Relaxed structures from a DFT study of interstitial O in a stack of amorphous HfO2 and amorphous SiO2 between TiN(001) electrodes with 1.7 more O per nm²

They can include metastable forms and reference structures, such as a clean host or a free molecule. Learned potentials proposed many of the starting structures, and made any amorphous part.

A periodic cell (Hf35N65O123Si24Ti65), relaxed in HSE06:
312
Lattice="10.79 0 0 0 10.79 0 -0.2897 2.055 31.5144" pbc="T T T"
N 10.622 1.168 0.047
N 1.465 3.583 0.035
N 6.415 0.294 0.077
N 3.956 1.952 0.101
N 5.568 4.433 0.063
N 9.734 5.298 0.135
N 7.226 6.869 0.144
N 0.597 7.735 0.061
N 4.709 8.553 0.124
N 8.886 9.409 0.081
N 2.285 10.245 0.081
Ti 4.34 10.627 0.145
Ti 5.999 2.313 0.215
N 8.065 2.751 0.161
Ti 3.509 4.035 0.196
Ti 1.069 5.738 0.198
Ti 5.093 6.51 0.196
Ti 2.676 8.135 0.193
N 8.504 0.702 2.126
Ti 10.603 1.092 2.102
N 1.842 1.53 2.11
N 10.158 3.194 2.103
N 7.664 4.826 2.13
N 1.002 5.677 2.147
Ti 3.087 6.069 2.123
Ti 7.279 6.929 2.148
N 9.319 7.349 2.125
N 2.661 8.174 2.139
N 6.837 9.002 2.102
N 0.175 9.839 2.08
N 4.355 10.654 2.14
Ti 6.428 0.284 2.189
Ti 3.844 1.934 2.159
N 6.006 2.354 2.151
Ti 8.189 2.764 2.153
Ti 1.395 3.52 2.186
N 3.508 4.014 2.158
Ti 5.645 4.446 2.208
Ti 9.669 5.288 2.151
N 5.173 6.506 2.158
Ti 0.534 7.798 2.197
Ti 4.81 8.579 2.209
Ti 8.873 9.406 2.159
Ti 2.257 10.326 2.162
N 10.569 1.125 4.239
Ti 6.017 2.319 4.239
N 8.08 2.779 4.234
N 1.429 3.613 4.244
Ti 3.503 4.044 4.221
N 9.73 5.261 4.24
Ti 1.065 5.733 4.212
Ti 5.104 6.527 4.236
N 0.592 7.767 4.239
Ti 6.857 9.034 4.234
N 8.918 9.42 4.239
Ti 0.173 9.807 4.198
N 2.255 10.25 4.25
Ti 4.36 10.675 4.215
Ti 8.466 0.746 4.341
Ti 1.847 1.529 4.333
N 3.91 1.948 4.254
Ti 10.137 3.216 4.296
N 5.575 4.437 4.259
Ti 7.638 4.798 4.297
N 3.095 6.104 4.276
N 7.248 6.922 4.259
Ti 9.353 7.306 4.334
Ti 2.644 8.144 4.276
N 4.753 8.592 4.257
N 6.424 11.057 4.255
N 5.997 2.357 6.338
Ti 1.386 3.582 6.311
N 3.493 4.039 6.327
Ti 5.595 4.485 6.299
Ti 9.71 5.301 6.318
N 5.165 6.521 6.337
Ti 0.606 7.8 6.289
Ti 4.798 8.566 6.303
Ti 8.887 9.376 6.326
Ti 2.243 10.311 6.317
Ti 6.432 11.05 6.309
N 8.498 0.692 6.364
Ti 10.599 1.09 6.372
N 1.835 1.554 6.37
Ti 3.874 2.001 6.402
Ti 8.08 2.786 6.353
N 10.13 3.197 6.408
N 7.655 4.852 6.389
N 1.008 5.708 6.368
Ti 3.132 6.073 6.449
Ti 7.211 6.924 6.381
N 9.319 7.341 6.404
N 2.688 8.186 6.364
N 6.842 9.006 6.413
N 0.187 9.831 6.395
N 4.34 10.667 6.367
N 5.549 4.455 8.342
Ti 4.394 10.595 8.348
Ti 8.446 0.692 8.387
Ti 1.799 1.547 8.378
Ti 5.986 2.33 8.402
Ti 10.15 3.319 8.44
N 1.387 3.665 8.416
Ti 3.469 4.114 8.385
N 9.735 5.257 8.414
Ti 5.127 6.548 8.411
Ti 9.405 7.304 8.446
N 0.607 7.783 8.425
Ti 2.649 8.218 8.447
N 4.791 8.623 8.391
N 8.948 9.407 8.399
N 2.299 10.278 8.39
N 6.393 11.054 8.428
N 10.58 1.094 8.532
N 3.89 1.953 8.471
Ti 7.602 4.748 8.454
Ti 1.023 5.751 8.457
N 7.243 6.918 8.519
Ti 0.178 9.754 8.523
N 8.07 2.77 8.564
N 3.096 6.147 8.614
Ti 6.866 9.101 8.593
O 5.903 2.457 10.342
O 7.582 4.777 10.429
O 0.499 9.919 10.44
O 8.509 11.455 10.398
O 1.699 1.943 10.549
O 5.196 6.514 10.474
O 9.248 7.12 10.516
O 2.804 8.179 10.464
O 7.119 8.918 10.531
Hf 3.861 2.119 10.594
O 10.123 3.087 10.594
O 3.149 4.11 10.572
O 1.062 5.865 10.59
Hf 7.196 6.786 10.731
Hf 3.279 6.247 10.897
Hf 10.603 1.015 10.962
Hf 7.816 2.726 10.976
O 3.887 10.894 11.091
Hf 1.071 3.962 11.417
Hf 2.232 9.765 11.659
Hf 10.472 7.06 12.048
Hf 7.83 10.222 12.01
O 6.782 1.211 12.424
O 9.303 1.313 12.531
O 4.236 2.29 12.531
O 0.967 11.166 12.534
O 10.529 5.069 12.638
O 9.378 8.95 12.601
O 2.544 5.448 12.735
O 1.367 8.075 12.651
O 7.914 3.595 12.797
O 7.127 6.748 12.816
O 5.072 4.631 12.94
O 6.045 9.6 12.887
O 4.143 7.586 13.241
Hf 4.834 11.29 13.238
O 1.568 2.958 13.258
O 3.035 10.342 13.586
Hf 3.483 3.772 13.73
Hf 6.748 4.912 13.797
Hf 8.039 1.858 14.046
O 10.044 7.045 14.136
Hf 2.442 7.139 14.107
Hf 5.896 7.955 14.076
Hf 1.664 1.047 14.321
O 8.158 10.48 14.287
Hf 9.611 9.036 14.639
O 3.551 1.827 14.742
Hf 10.297 5.017 14.676
O 5.902 11.619 14.92
O 9.558 3.13 14.966
O 5.733 6.192 15.043
O 6.654 3.236 15.08
O 1.421 5.675 15.114
O -0.045 10.751 15.098
O 8.279 5.313 15.489
O 7.856 8.339 15.54
O 1.756 8.502 15.496
O 5.182 9.144 15.618
O 4.047 4.092 15.656
O 8.196 1.475 16.097
O 1.236 1.931 16.246
Hf 6.988 10.36 16.182
Hf 4.942 2.196 16.26
O 3.363 6.941 16.268
Hf 10.157 1.167 16.704
Hf 8.082 3.563 16.707
Hf 3.445 9.142 16.661
O 10.405 5.548 16.75
Hf 4.85 5.619 16.776
O 10.151 8.152 16.79
O 3.238 11.05 16.818
Hf 1.179 6.891 16.894
Hf 8.515 6.799 17.078
O 6.463 6.745 17.35
O 6.077 3.839 17.43
O 8.821 10.414 17.544
O 6.093 11.764 17.458
O 9.815 2.941 17.625
O 6.539 9.438 17.97
Hf 2.184 1.604 18.094
O 4.001 2.547 18.12
O 8.394 4.983 18.229
O 1.567 8.54 18.21
O 0.468 11.009 18.171
O 1.783 5.576 18.315
Hf -0.05 4.479 18.638
O 4.078 8.877 18.61
Hf 10.272 9.275 18.55
O 4.426 6.193 18.66
O 1.353 3.113 19.024
O 8.091 7.644 18.977
Hf 5.888 7.778 18.995
O 7.609 2.058 19.124
O 10.249 6.542 19.155
Hf 7.204 10.89 19.194
Hf 5.892 2.973 19.263
Hf 2.535 9.04 19.921
O 2.765 11.247 19.874
Hf 2.926 5.551 19.98
Hf 8.502 5.959 20.124
O 9.054 10.232 20.11
O 5.399 11.916 20.09
O 7.022 4.237 20.529
O 4.554 4.379 20.55
O 0.477 9.216 20.481
O 9.957 4.38 20.604
O 6.21 6.582 20.64
O 6.425 9.343 20.558
O 2.99 7.364 20.724
Si 4.011 11.599 20.855
Si 5.856 5.121 21.237
O 1.572 4.973 21.324
Si 10.066 9.934 21.35
O 4.205 10.115 21.554
O 3.81 1.984 21.945
Si 0.214 4.339 21.888
Si 5.782 9.72 21.978
O 8.413 6.265 22.06
O -0.122 11.22 22.057
O 0.499 2.85 22.433
O 9.362 8.985 22.44
O 6.568 11.032 22.532
O 5.719 5.035 22.833
Si 0.534 12.22 23.128
O 10.358 5.06 23.191
O 5.694 8.659 23.187
O 2.063 11.767 23.435
Si 3.447 1.78 23.537
O 6.631 2.689 23.501
Si 8.954 5.811 23.489
O 0.734 8.389 23.706
Si 9.909 8.52 23.902
Si 6.295 11.945 23.856
Si 6.441 4.213 24.035
O 3.266 9.125 24.064
O 4.701 11.762 24.171
O 7.885 4.883 24.296
O 9.237 7.144 24.367
O 3.268 3.098 24.451
Si 4.708 8.494 24.456
O -0.212 12.066 24.549
O 4.437 6.938 24.795
Si 1.859 8.807 24.791
O 9.646 9.656 25.013
O 7.173 11.434 25.078
O 5.479 4.162 25.347
O 1.346 10.11 25.58
Si -0.125 10.794 25.567
Si 3.934 3.833 25.75
O 2.081 7.579 25.821
O 5.24 9.121 25.857
O 3.078 5.162 26.067
Si 3.42 6.71 26.056
Si 7.23 11.553 26.696
O 7.923 2.181 27.023
O 10.335 11.265 27.043
O 3.82 3.056 27.154
O 7.944 10.195 27.208
O 5.702 11.682 27.224
O 4.141 7.293 27.396
Si 5.015 8.669 27.422
O 8.286 4.794 27.66
O 8.763 7.483 27.687
O 1.743 12.414 27.689
O 10.229 2.967 27.87
Si 8.636 3.243 28.024
Si 0.172 12.329 28.09
O 6.405 8.44 28.169
Si 7.982 8.865 28.15
O 4.245 9.83 28.278
Si 2.9 2.507 28.376
Si 8.603 6.109 28.59
Si 5.05 11.222 28.627
O 3.975 12.337 29.216
O 2.183 3.494 29.425
O 8.149 2.916 29.529
O 9.855 5.642 29.524
O 8.713 9.279 29.53
O 7.402 6.492 29.617
O 6.252 11.022 29.646
O -0.028 11.815 29.583
Ti 1.671 3.575 31.241
Ti 8.164 2.782 31.333
Ti 9.965 5.284 31.33
Ti 9.004 9.352 31.313
Ti 7.293 6.835 31.402
Ti -0.096 11.839 31.418
N 2.807 8.154 31.485
Ti 6.552 11.116 31.476

A periodic cell (Hf35N65O122Si24Ti65), relaxed in HSE06:
311
Lattice="10.79 0 0 0 10.79 0 -0.2897 2.055 31.5144" pbc="T T T"
N 10.626 1.163 0.049
N 1.467 3.579 0.037
N 6.418 0.289 0.08
N 3.958 1.948 0.103
N 5.571 4.428 0.067
N 9.737 5.295 0.137
N 7.229 6.866 0.147
N 0.6 7.73 0.064
N 4.712 8.549 0.129
N 8.887 9.403 0.084
N 2.286 10.24 0.082
Ti 4.341 10.622 0.148
Ti 6.002 2.309 0.218
N 8.068 2.746 0.164
Ti 3.512 4.031 0.2
Ti 1.072 5.735 0.2
Ti 5.097 6.506 0.199
Ti 2.679 8.13 0.196
N 8.508 0.698 2.129
Ti 10.607 1.087 2.104
N 1.845 1.526 2.114
N 10.162 3.191 2.106
N 7.668 4.823 2.133
Ti 3.09 6.067 2.127
N 9.323 7.346 2.129
N 2.664 8.171 2.143
N 6.841 8.999 2.105
N 0.178 9.835 2.083
N 4.358 10.651 2.143
Ti 6.431 0.281 2.192
Ti 3.846 1.929 2.162
N 6.009 2.35 2.153
Ti 8.194 2.761 2.156
Ti 1.399 3.517 2.189
N 3.511 4.011 2.161
Ti 5.649 4.442 2.212
Ti 9.672 5.287 2.154
N 1.006 5.674 2.15
N 5.177 6.503 2.162
Ti 7.284 6.926 2.151
Ti 0.536 7.795 2.201
Ti 4.814 8.576 2.213
Ti 8.877 9.401 2.161
Ti 2.26 10.321 2.165
N 10.574 1.123 4.242
Ti 6.022 2.317 4.243
N 8.084 2.777 4.237
N 1.433 3.611 4.248
Ti 3.507 4.043 4.223
N 9.734 5.258 4.244
Ti 1.069 5.731 4.216
Ti 5.109 6.525 4.239
N 0.596 7.764 4.243
Ti 6.86 9.032 4.242
N 8.923 9.417 4.242
Ti 0.177 9.805 4.201
Ti 4.364 10.672 4.216
Ti 8.472 0.743 4.345
Ti 1.851 1.527 4.338
N 3.914 1.946 4.257
Ti 10.141 3.213 4.3
N 5.579 4.435 4.263
Ti 7.643 4.796 4.301
N 3.1 6.101 4.281
N 7.253 6.92 4.263
Ti 9.357 7.305 4.339
Ti 2.65 8.141 4.279
N 4.758 8.59 4.261
N 2.259 10.248 4.253
N 6.428 11.054 4.258
N 6.003 2.356 6.343
Ti 1.392 3.58 6.314
N 3.498 4.038 6.331
Ti 5.601 4.483 6.303
Ti 9.715 5.3 6.323
N 5.17 6.52 6.342
Ti 0.611 7.799 6.293
Ti 4.804 8.564 6.307
Ti 8.893 9.375 6.33
Ti 2.248 10.311 6.321
Ti 6.439 11.049 6.312
N 8.504 0.691 6.368
Ti 10.605 1.088 6.376
N 1.841 1.553 6.373
Ti 3.88 2 6.406
Ti 8.085 2.786 6.358
N 10.135 3.196 6.412
N 7.661 4.85 6.394
N 1.013 5.707 6.373
Ti 7.217 6.921 6.387
N 9.325 7.34 6.41
N 2.693 8.184 6.368
N 6.849 9.005 6.418
N 0.193 9.83 6.4
N 4.346 10.666 6.372
Ti 3.136 6.071 6.457
N 5.554 4.456 8.347
Ti 8.456 0.693 8.391
Ti 1.804 1.547 8.382
Ti 5.995 2.329 8.407
Ti 10.156 3.317 8.444
N 1.393 3.664 8.419
Ti 3.474 4.115 8.389
N 9.741 5.257 8.419
Ti 5.131 6.547 8.416
N 0.613 7.783 8.431
N 4.797 8.623 8.395
N 8.956 9.407 8.404
N 2.306 10.277 8.393
Ti 4.4 10.594 8.351
N 6.399 11.055 8.433
N 10.587 1.095 8.536
N 3.897 1.952 8.474
Ti 7.608 4.749 8.46
Ti 1.028 5.749 8.462
N 7.25 6.918 8.525
Ti 9.414 7.304 8.45
Ti 2.653 8.218 8.45
Ti 0.184 9.756 8.53
N 8.077 2.77 8.571
N 3.1 6.147 8.622
Ti 6.874 9.103 8.593
O 5.912 2.459 10.345
O 7.589 4.778 10.439
O 0.51 9.925 10.448
O 8.525 11.457 10.404
O 5.201 6.519 10.481
O 9.257 7.12 10.529
O 2.81 8.181 10.469
O 7.132 8.924 10.537
O 1.706 1.944 10.555
Hf 3.867 2.121 10.594
O 10.131 3.089 10.604
O 3.152 4.111 10.584
O 1.059 5.864 10.608
Hf 7.203 6.791 10.729
Hf 3.284 6.249 10.897
Hf 10.615 1.018 10.979
Hf 7.826 2.728 10.983
O 3.896 10.897 11.1
Hf 1.075 3.961 11.431
Hf 2.241 9.764 11.668
Hf 7.847 10.227 12.011
Hf 10.476 7.05 12.063
O 6.799 1.216 12.415
O 9.311 1.323 12.542
O 4.261 2.297 12.527
O 0.984 11.167 12.55
O 9.398 8.959 12.613
O 10.535 5.063 12.675
O 2.546 5.451 12.745
O 1.369 8.071 12.653
O 7.926 3.599 12.812
O 7.134 6.763 12.819
O 5.082 4.647 12.932
O 6.065 9.609 12.892
O 4.139 7.597 13.239
Hf 4.847 11.295 13.232
O 1.593 2.952 13.255
O 3.058 10.338 13.593
Hf 3.496 3.774 13.72
Hf 6.756 4.929 13.793
Hf 8.028 1.871 14.055
Hf 2.443 7.127 14.107
Hf 5.89 7.965 14.071
O 10.056 7.053 14.164
Hf 1.696 1.04 14.341
O 8.187 10.496 14.3
Hf 9.644 9.058 14.636
O 3.593 1.832 14.742
Hf 10.301 5.018 14.714
O 5.949 11.647 14.892
O 9.586 3.114 15.016
O 5.747 6.205 15.045
O 6.653 3.264 15.09
O 1.413 5.666 15.135
O -0.016 10.767 15.106
O 8.284 5.312 15.492
O 7.872 8.347 15.528
O 1.721 8.492 15.481
O 4.047 4.115 15.641
O 5.193 9.164 15.617
O 8.173 1.513 16.11
O 1.245 2 16.212
Hf 4.999 2.238 16.224
O 3.365 6.957 16.23
Hf 7.003 10.368 16.175
Hf 3.438 9.135 16.648
Hf 10.158 1.257 16.66
Hf 8.086 3.586 16.762
Hf 4.839 5.636 16.775
O 10.378 5.599 16.811
O 3.142 11.02 16.76
Hf 1.168 6.903 16.88
O 10.14 8.155 16.859
Hf 8.468 6.834 17.029
O 6.442 6.782 17.344
O 6.07 3.869 17.429
O 6.057 11.728 17.433
O 8.832 10.469 17.504
O 9.818 2.969 17.681
O 6.594 9.43 17.975
Hf 2.203 1.625 18.054
O 4.023 2.549 18.078
O 0.471 11.093 18.136
O 8.374 5.02 18.243
O 1.565 8.565 18.197
O 1.784 5.602 18.296
Hf 10.284 9.404 18.516
O 4.412 6.211 18.648
O 4.085 8.897 18.599
Hf -0.004 4.477 18.747
O 1.402 3.108 19.027
O 8.154 7.62 18.963
Hf 5.875 7.794 19
O 7.565 2.106 19.06
Hf 7.171 10.927 19.182
Hf 5.851 3.018 19.27
O 10.306 6.329 19.505
O 2.773 11.259 19.844
Hf 2.526 9.059 19.913
Hf 2.884 5.569 19.991
Hf 8.472 5.967 20.134
O 9.034 10.274 20.09
O 5.393 11.943 20.085
O 0.464 9.269 20.443
O 6.992 4.257 20.535
O 6.416 9.358 20.543
O 4.529 4.406 20.557
O 6.149 6.614 20.652
O 2.953 7.385 20.73
Si 4.002 11.61 20.846
O 1.443 4.919 21.161
Si 5.831 5.148 21.255
Si 10.041 9.946 21.335
O 4.198 10.121 21.534
Si 0.046 4.245 21.714
O 3.796 1.985 21.941
Si 5.773 9.724 21.969
O 8.314 6.22 22.072
O -0.173 11.225 22.068
O 0.532 2.849 22.441
O 9.359 8.954 22.4
O 6.561 11.034 22.521
O 5.696 5.034 22.848
O 10.316 5.009 23.1
Si 0.524 12.222 23.125
O 5.687 8.661 23.175
O 2.051 11.735 23.42
Si 3.426 1.763 23.531
O 6.612 2.685 23.494
Si 8.943 5.767 23.467
O 0.739 8.383 23.675
Si 6.281 11.942 23.849
Si 9.912 8.493 23.867
Si 6.43 4.207 24.042
O 3.265 9.117 24.054
O 4.688 11.746 24.157
O 7.874 4.864 24.314
O 9.256 7.11 24.328
Si 4.706 8.487 24.448
O 3.252 3.073 24.459
O -0.213 12.055 24.553
O 4.437 6.93 24.787
Si 1.854 8.794 24.771
O 9.643 9.633 24.979
O 7.159 11.43 25.072
O 5.466 4.143 25.352
O 1.337 10.087 25.571
Si -0.133 10.771 25.551
Si 3.92 3.816 25.748
O 2.075 7.564 25.8
O 5.237 9.113 25.851
Si 3.414 6.699 26.042
O 3.071 5.151 26.059
Si 7.221 11.543 26.689
O 7.915 2.169 27.025
O 10.331 11.233 27.036
O 3.806 3.046 27.158
O 7.936 10.183 27.2
O 5.695 11.671 27.223
O 4.132 7.285 27.385
Si 5.01 8.657 27.415
O 8.29 4.782 27.664
O 8.762 7.473 27.686
O 1.738 12.39 27.695
O 10.225 2.942 27.864
Si 8.635 3.228 28.021
Si 7.976 8.855 28.144
Si 0.163 12.3 28.082
O 6.4 8.427 28.164
O 4.243 9.818 28.277
Si 2.891 2.49 28.377
Si 8.604 6.099 28.589
Si 5.045 11.21 28.625
O 3.97 12.324 29.218
O 2.177 3.479 29.427
O 8.152 2.907 29.531
O 9.858 5.636 29.525
O 8.706 9.271 29.527
O 7.404 6.483 29.619
O 6.247 11.015 29.647
O -0.036 11.797 29.58
Ti 1.671 3.567 31.239
Ti 8.167 2.778 31.332
Ti 9.969 5.282 31.331
Ti 9.002 9.347 31.308
Ti 7.296 6.829 31.402
Ti -0.093 11.832 31.414
N 2.81 8.15 31.489
Ti 6.553 11.112 31.474
